Computed values

compound	symmetry	system	theory	remark	result	measured
WMoN2	P-3m1	-1% biaxial strain in the (11-20) plane	DFT-PBEsol	-	density of states within about 0.2 eV of the Fermi energy 0.421 states/eV per atom; Fermi velocity averaged over the Fermi surface 7.541 10⁵ m/s; strain-induced change in total energy 5.308 meV atom⁻¹; average in-plane stress (σxx + σyy)/2 (tensile > 0) -8.182 GPa	-
MgBi2	P6/mmm	on the lattice of AgBi2	DFT-PBEsol	doubtful	density of states within about 0.2 eV of the Fermi energy 0.592 states/eV per atom; Fermi velocity averaged over the Fermi surface 8.878 10⁵ m/s	-
Hf2ZrNbN4	P3m1	at 5 GPa	RPBE	-	density of states within about 0.2 eV of the Fermi energy 0.463 states/eV per atom	-
ordered Hf0.8Ti0.2Si	Immm	-	LAK	-	density of states within about 0.2 eV of the Fermi energy 0.222 states/eV per atom	-
Sc3RhC4	Immm	-	r²SCAN+rVV10	-	density of states within about 0.2 eV of the Fermi energy 0.305 states/eV per atom	-
HfZrTi2Si4	Pmmm	at 20 GPa	WC	-	density of states within about 0.2 eV of the Fermi energy 0.500 states/eV per atom	-
AuAg2PdIn	R3m	-3.6% biaxial strain in the (0001) plane, other dimensions held	DFT (r2SCAN)	-	density of states within about 0.2 eV of the Fermi energy 0.273 states/eV per atom; strain-induced change in total energy 34.98 meV atom⁻¹; average in-plane stress (σxx + σyy)/2 (tensile > 0) -9.853 GPa	-
LaSn2Ge2	P-3m1	-	DFT-PBEsol	-	density of states within about 0.2 eV of the Fermi energy 0.573 states/eV per atom; direction-averaged ωp 5.012 eV; free-carrier plasma energy in the ab plane 5.272 eV; free-carrier plasma energy in the c direction 4.447 eV; orientation-averaged ρλ product 13.13 10⁻¹⁶ Ω m²; basal-plane ρλ 11.67 10⁻¹⁶ Ω m²	-
MnPTe3	C2/m	-	SCAN	-	density of states within about 0.2 eV of the Fermi energy 0.434 states/eV per atom; spin polarization ratio near the Fermi energy 43.43 %; largest on-site spin moment 3.981 μB	-
InBP2	P3m1	+3% uniaxial strain along [0001]	DFT (LDA)	-	density of states within about 0.2 eV of the Fermi energy 0.164 states/eV per atom; Fermi velocity averaged over the Fermi surface 3.899 10⁵ m/s	-
AuAg2Sb2	Aea2	-	PBEsol+SOC	-	density of states within about 0.2 eV of the Fermi energy 0.318 states/eV per atom	-
γ-TiCu	P4/nmm	+1.5% uniaxial strain along [110]	DFT (r2SCAN)	-	density of states within about 0.2 eV of the Fermi energy 0.573 states/eV per atom; Fermi velocity averaged over the Fermi surface 3.906 10⁵ m/s; strain-induced change in total energy 1.334 meV atom⁻¹; stress along the uniaxial loading direction (positive for tension) 2.890 GPa	-
Hf2CS2	I4/mmm	-	DFT (r2SCAN)	doubtful	density of states within about 0.2 eV of the Fermi energy 0.047 states/eV per atom	-
beta-Zr	-	-	DFT-PBE	-	density of states within about 0.2 eV of the Fermi energy 1.827 states/eV per atom; Fermi velocity averaged over the Fermi surface 4.009 10⁵ m/s	-
rocksalt NbC	Fm-3m	-	rSCAN	-	density of states within about 0.2 eV of the Fermi energy 0.352 states/eV per atom; Fermi velocity averaged over the Fermi surface 8.475 10⁵ m/s	-
Cu3Sn2Sb2	Cm	-	AM05	-	density of states within about 0.2 eV of the Fermi energy 0.372 states/eV per atom	-
Pt	Fm-3m	-	SCAN	-	density of states within about 0.2 eV of the Fermi energy 1.627 states/eV per atom; Fermi velocity averaged over the Fermi surface 4.746 10⁵ m/s	-
LiPd2FeO4	C2/m	+2% biaxial strain in the (010) plane	DFT-PBE	-	density of states within about 0.2 eV of the Fermi energy 0.467 states/eV per atom; spin polarization ratio near the Fermi energy -21.97 %; largest on-site spin moment 1.946 μB; strain-induced change in total energy 8.427 meV atom⁻¹; average in-plane stress (σxx + σyy)/2 (tensile > 0) 6.456 GPa	-
Mn	Im-3m	-	WC	not the ground state	density of states within about 0.2 eV of the Fermi energy 2.089 states/eV per atom; Fermi velocity averaged over the Fermi surface 2.601 10⁵ m/s; spin polarization ratio near the Fermi energy 51.78 %; largest on-site spin moment 0.824 μB	Mn (α (A12), I-43m): ordered moment 0.5 μB (for Mn, 24g1 site)
VNiF	R3m	-1.5% biaxial strain in the (0001) plane	DFT-PBEsol	-	density of states within about 0.2 eV of the Fermi energy 0.863 states/eV per atom; Fermi velocity averaged over the Fermi surface 2.907 10⁵ m/s; strain-induced change in total energy 4.807 meV atom⁻¹; average in-plane stress (σxx + σyy)/2 (tensile > 0) -5.649 GPa	-
Ru2Ni2Cu	C2/m	-	DFT-PBEsol	-	density of states within about 0.2 eV of the Fermi energy 1.158 states/eV per atom	-
RhCuAl4	P4/mmm	at 12 GPa	DFT-PBE	-	density of states within about 0.2 eV of the Fermi energy 0.423 states/eV per atom	-
PtNi5Al2	R-3m	at 2 GPa	DFT-PBEsol	-	density of states within about 0.2 eV of the Fermi energy 0.746 states/eV per atom	-
SnSiTe	P4/nmm	+2.4% biaxial strain in the (001) plane, other dimensions held	LAK	-	density of states within about 0.2 eV of the Fermi energy 0.377 states/eV per atom	-
L12 ScGa3	Pm-3m	on the lattice of ScAl3	DFT-PBEsol	-	density of states within about 0.2 eV of the Fermi energy 0.458 states/eV per atom; Fermi velocity averaged over the Fermi surface 5.996 10⁵ m/s	-
Cr2HfZrN4	Cmmm	-	DFT (LDA)	-	density of states within about 0.2 eV of the Fermi energy 0.375 states/eV per atom; spin polarization ratio near the Fermi energy 17.44 %; largest on-site spin moment 2.529 μB	-
CaZrPt4	F-43m	on the lattice of BaZrPt4	DFT-PBEsol	-	density of states within about 0.2 eV of the Fermi energy 0.590 states/eV per atom	-
L12 La3In	-	-2% biaxial strain in the (110) plane	DFT-PBE	-	density of states within about 0.2 eV of the Fermi energy 1.410 states/eV per atom; strain-induced change in total energy 5.743 meV atom⁻¹; average in-plane stress (σxx + σyy)/2 (tensile > 0) -1.509 GPa	-
Ru2TaSn	Fm-3m	on the lattice of Ru2FeSn	DFT-PBE	-	density of states within about 0.2 eV of the Fermi energy 0.984 states/eV per atom; Fermi velocity averaged over the Fermi surface 2.533 10⁵ m/s	-
LiLaBi2	P4/nmm	-0.75% uniaxial strain along [110]	DFT-PBE	doubtful	density of states within about 0.2 eV of the Fermi energy 0.317 states/eV per atom	-
ordered Zr0.5Hf0.5S2	P-6m2	-	PBE+D3(BJ)	doubtful	density of states within about 0.2 eV of the Fermi energy 0.141 states/eV per atom	-
CdIn2SnSb4	Cm	+1.5% biaxial strain in the (001) plane	DFT (r2SCAN)	doubtful	density of states within about 0.2 eV of the Fermi energy 0.026 states/eV per atom	-